At the r2SCAN+U level, Mg₂Mn₃O₈ [R-3m, rhombohedral] (remark: without scattering by spins) shows a r2SCAN+U phonon thermal conductivity in the a direction at 300 K from Boltzmann transport theory of 27.23 W/m·K, a lattice thermal conductivity along the b axis at 300 K (BTE, r2SCAN+U) of 27.23 W/m·K, a c-axis lattice thermal conductivity at 300 K from the Boltzmann transport equation with r2SCAN+U of 16.80 W/m·K, a lattice thermal conductivity along the most conductive direction at 300 K (BTE, r2SCAN+U) of 27.23 W/m·K and a κ_l,avg (300 K, isotopically pure, BTE, r²SCAN+U) of 23.89 W/m·K.
According to r2SCAN+U, Sr₄Mn₃O₁₀ [Cmce, orthorhombic] (remark: without scattering by spins) has a r2SCAN+U phonon thermal conductivity in the a direction at 300 K from Boltzmann transport theory of 2.64 W/m·K, a lattice thermal conductivity along the b axis at 300 K (BTE, r2SCAN+U) of 1.35 W/m·K, a c-axis lattice thermal conductivity at 300 K from the Boltzmann transport equation with r2SCAN+U of 2.02 W/m·K, a lattice thermal conductivity along the most conductive direction at 300 K (BTE, r2SCAN+U) of 2.64 W/m·K and a κ_l,avg (300 K, isotopically pure, BTE, r²SCAN+U) of 2.01 W/m·K.